DFT results

Calculations on adsorbed HCOO on Mo(321) with rev-vdW-DF2 yield a q_ads (Bader) of -0.69 e, an adsorbate-induced work function change, one adsorbate per 1.11 nm² of -0.25 eV and an ω_max of the adsorbate (harmonic) of 2982 cm^-1. With r2SCAN+rVV10, we obtain for pyridine adsorbed on fluorinated rutile SnO2(110), with 4.7 terminal F and 4.7 bridging F per nm² (coverage 0.78 × 10¹⁴ cm⁻², molecular state) an adsorbate net charge from Bader analysis of 0.26 e and a change in vacuum level on adsorption of -1.61 eV.